* tetragonal ScTa2Ru3 [P4/mmm]: HSE06 cell volume per atom 15.8 Å³/atom
* trigonal Al3GaS4F4 [P3m1]: rVV10 cell volume per atom 19.3 Å³/atom
* rhombohedral K2BaSrI6 [R3], -0.5% biaxial strain parallel to (0001): PET-MAD-S 1.6 (machine-learned potential) cell volume per atom 50.0 Å³/atom
* tetragonal Ti2FeIr2PtAl2 [P-4m2]: GGA-PBEsol cell volume per atom 13.7 Å³/atom
* TaIr3Al2 [P4/mmm]: r²SCAN cell volume per atom 14.2 Å³/atom
* tetragonal SrMg2Cu2 [I4/mmm]: HSE06 cell volume per atom 22.9 Å³/atom
* trigonal Al3AsSb2 [P3m1], at 1 GPa: TPSS cell volume per atom 27.2 Å³/atom
* TiRhCuAl [F-43m]: BEEF-vdW cell volume per atom 14.3 Å³/atom